Computed values

underdense amorphous InGaZnO4 of density 5.53 g/cm³, Zn atom (bonded to 4 O; 3.89 Å from the defect) at interstitial H (charge -1; as H on metal; nearest metals Zn at 1.6 Å, Zn at 1.7 Å, In at 3.2 Å, In at 3.4 Å and Zn at 3.4 Å) by HSE06 on r2SCAN geometries (remark: such values missed their lab check; a learned potential made the glass; usually not the lowest form at this charge) => ⁶⁷Zn C_Q -28.4 MHz